Simulation summary

TiMg7 [Fm-3m] by WC => density of states within about 0.2 eV of the Fermi level 0.598 states/eV per atom, spin polarisation near the Fermi level -41.64 %, largest spin moment on one atom 1.182 μB